| Crystal | Symmetry | Case | measured | Method | Remark | Workfunction [eV] |
|---|---|---|---|---|---|---|
| RuIr | R-3m | (11-20) surface, 5.4 Å film | - | revPBE | - | 4.68 |
| Zn₂NCl | R3m | sheet, 3 ML | - | PBE+D3(BJ) | doubtful | 3.42 |
| Y2AlSi2 | Immm | (100) surface, 10.2 Å film | - | DFT (PBEsol) | - | 3.31 |
| potassium bismuthate | R-3c | (11-20) surface plane, film thickness 12.1 Å | - | DFT (PBEsol) | - | 6.34 |
| W2GeSi3 | Amm2 | (010) surface, 6.9 Å film | - | DFT-LDA | - | 4.48 |
| MnCrB₈ | C2/m | (1 0 0) surface plane, film thickness 8.1 Å | - | r2SCAN+rVV10 | - | 5.49 |
| rutile vanadium dioxide | P4₂/mnm | (1 0 0) surface plane, film thickness 9.1 Å | VO2 (P21/c): work function = 4.81 eV | DFT (PBEsol) | - | 5.76 |
| Ti₃CN₂ | P-3m1 | (10-10) surface plane, film thickness 7.9 Å | - | DFT (PBE) | - | 3.90 |